First-principles data

vacuum-separated ZrO2 (011) slab containing 8 cation planes and constructed from the non-centrosymmetric orthorhombic structure (space group Pca2_1), polar c axis, 38 Å² surface cell with 2 H2O adsorbed per face and 1 H⁺ moved from the P+ face to the P− face
functional: LDA on r²SCAN+rVV10 geometries
remark: not checked against measurements; the bare film is only metastable
energy change per cell on H2O uptake, relative to the bare film (negative if favourable): -7.801 eV

t-HfO2 (001) slab in vacuum (P42/nmc, 6 cation layers), Miller indices refer to a 3.6 × 3.6 × 5.2 Å cell, 2 O per 25 Å² cell on each surface replaced by 2 F each
functional: r²SCAN on r²SCAN+rVV10 geometries
remark: not checked against measurements; the bare film is only metastable; it may have no barrier to the lower form; only metastable
ΔE per O → 2 F exchange vs. the bare slab (HF in, H2O out, negative if favorable): -1.964 eV

t-Hf0.5Zr0.5O2 (112) slab in vacuum (P42/nmc, 8 cation layers), hkl relative to a 3.6 Å × 3.6 Å × 5.2 Å cell, alternating Hf and Zr cation planes, each surface covered with 1 HCl per 37 Å² cell
functional: LDA on r²SCAN+rVV10 geometries
remark: not checked against measurements; it may have no barrier to the lower form; rough, as the bare film leaves this phase; only metastable
E_ads per HCl on the clean slab (negative if exothermic): -2.137 eV